Calculated properties

hexagonal NbCrGe(10-11) surface [P-62m] by r²SCAN+rVV10 => vacuum work function 3.90 eV
hexagonal CaMgTl(30-32) surface [P-62m] by r²SCAN => vacuum work function 3.28 eV
hexagonal Zr4AlC3(10-10) surface [P63/mmc] by r²SCAN => vacuum work function 3.33 eV
tetragonal Li2In5(110) surface [P4/mbm] by r²SCAN => vacuum work function 3.89 eV
Nb2V3Si4 [P21/c], (20-1) surface by r²SCAN => vacuum work function 4.37 eV
hexagonal ScBC(0001) surface [P63/mmc] by r²SCAN => vacuum work function 3.81 eV
PrZnGa3 [I4mm], (110) surface by r²SCAN => vacuum work function 3.81 eV
ZrIn [P4/mmm], (110) surface by r²SCAN => vacuum work function 3.93 eV